Computed values

1. hexagonal Zr₆GeSb₂ (P6̄2m, no. 189), P6̄2m ordering, 42% unlike pairs: LDA (remark: doubtful: it includes the strain energy of another functional's geometry) energy relative to the P6̄2m ordering with 50% unlike pairs 79.79 meV/atom